1. lanthanum iridium boride (LaIr4B4) (space group P4_2/n), (001) face, 7.9 Å thin film: r²SCAN+SOC calculated band gap 0.0 eV
2. cubic perovskite AgNbO3: GW (G₀W₀@r²SCAN) calculated band gap 2.5 eV; vs measured: AgNbO3 (phase not stated): band gap 2.86 eV
3. ytterbium tantalum oxide (YbTaO4) (space group P2/c), (010) face, 16.0 Å thin film: HSE06 (remark: 4f levels left out) calculated band gap 5.7 eV
4. TlPtAsO6 (11-20) surface (space group P312), 7.6 Å thin film: HSE06 calculated band gap 1.6 eV
5. Rb4SSe (space group P4/mmm), (101) surface, 13.5 Å film: HSE06 calculated band gap 2.5 eV
6. intermetallic V3Fe2 (space group P4/mmm): r2SCAN (remark: doubtful) calculated band gap 0.0 eV
7. Hg2SiTe4 (space group I-42m): HISS calculated band gap 1.7 eV
8. In2Sb2Se3Te3 (space group P1), 2D slab, 1-layer-thick film: HISS calculated band gap 0.0 eV